Compound & Symmetry & Case & Method & Remark & Result \\
\hline
Mg4Pt2GaGe & P-4m2, tetragonal & - & DFT-r2SCAN & - & bulk modulus B 95 GPa \\
Ag2HgSnTe4 & I-4, tetragonal & temperature: 300 & Boltzmann equation in r2SCAN+rVV10 & without scattering by electrons & average lattice thermal conductivity at 300 K (r2SCAN+rVV10) 0.573 W/(m·K); lattice contribution to the thermal conductivity along the least conducting axis at 300 K, calculated by solving the BTE with the r²SCAN functional 0.54 W/(m·K); highest-to-lowest directional ratio of lattice thermal conductivity κl at 300 K obtained by solving the BTE with r2SCAN force constants 1.08 \\
stannite CuZn2InS4 & - & - & HSE06, with r2SCAN's spin-orbit correction & - & calculated absorber energy bandgap (Eg) in the photodiode 2.03 eV \\
LaAgO2 & R-3m & (01-12) surface & DFT-r2SCAN & - & surface energy σ 0.6 J/m^2 \\
ZnMnFe4O8 & F-43m & gap: HSE06, wavelength: 589, thickness: 500 & r2SCAN+U with independent particles and HSE06's gap, at long wavelengths & - & long-wavelength refractive index (IPA) 2.24; IPA birefringence Δn(0) in the static limit 0.000 \\
Aurivillius-phase SBTi & Cmc2_1, orthorhombic & - & DFT-HSE06 & - & total magnetic moment per atom 0.0 μB/atom \\
BaZrTe3 & Pnma, orthorhombic & - & the Wannier-Mott model (on r2SCAN's masses and permittivity) & by the Wannier-Mott model & calculated binding energy of the exciton associated with the optical gap 0.02 eV \\
MnRuGe & C2/m & j: 0.9, double counting: fixed, bands: r2scan, kelvin: 600 & r2SCAN+DMFT at 600 K with J = 0.9 eV and a fixed double counting, paramagnetic, with an assumed rate for phonons & - & DMFT-calculated dc resistivity in the PM phase at 600 K 145 μΩ-cm; paramagnetic DMFT Seebeck coefficient at 600 K 4 uV/K \\
Sr2MnMoO6 & I4/mmm, tetragonal & - & DFT-r2SCAN & - & total magnetic moment per atom 0.3 μB/atom \\
CrPSe2S2 & C2/m & - & DFT-HSE06 & - & calculated E_gap 1.5 eV \\
LiZn2F5 & C2/c, monoclinic & temperature: 900, bands: hse06, carriers: electrons, doping: 19 & r2SCAN's bands fitted to HSE06's (with spin-orbit coupling) & - & band gap used in the calculation (HSE06 with spin-orbit coupling) 6.81 eV \\
Ti4NbCo5(110) slab & P4/mmm, tetragonal & - & DFT-r2SCAN & - & surface energy σ 2.4 J/m^2 \\